With PBEsol with spin–orbit coupling, we obtain for L12 ScIr3 in Pm-3m a resistivity rise at 300 K of 0.36 % per K, a resistivity at 77 K of 4.1 μΩ cm, a resistivity of 8nm wire along best of three axes at 300 K of 33 μΩ cm, a current weighted mean free path at 300 K of 3.4 nm, a Drude lifetime at 300 K of 6.2 fs and an electronic thermal conductivity by Wiedemann Franz at 300 K of 31 W/(m K).
With DFT (r2SCAN), we obtain for Zr6C3O2 in C2/m a resistivity rise at 300 K of 0.44 % per K, a resistivity at 77 K of 2.4 μΩ cm, a resistivity of 8nm wire along best of three axes at 300 K of 40 μΩ cm, a current weighted mean free path at 300 K of 7.4 nm, a Drude lifetime at 300 K of 13 fs and an electronic thermal conductivity by Wiedemann Franz at 300 K of 24 W/(m K).
With PBEsol with spin–orbit coupling, we obtain for ScTe2 in Immm a resistivity rise at 300 K of 0.35 % per K, a resistivity at 77 K of 6.2 μΩ cm, a resistivity of 8nm wire along best of three axes at 300 K of 17 μΩ cm, a current weighted mean free path at 300 K of 7.1 nm, a Drude lifetime at 300 K of 10 fs and an electronic thermal conductivity by Wiedemann Franz at 300 K of 21 W/(m K).
With DFT (r2SCAN), we obtain for Sr3In5 in Cmcm a resistivity rise at 300 K of 0.34 % per K, a resistivity at 77 K of 8.8 μΩ cm, a resistivity of 8nm wire along best of three axes at 300 K of 42 μΩ cm, a current weighted mean free path at 300 K of 10 nm, a Drude lifetime at 300 K of 18 fs and an electronic thermal conductivity by Wiedemann Franz at 300 K of 17 W/(m K).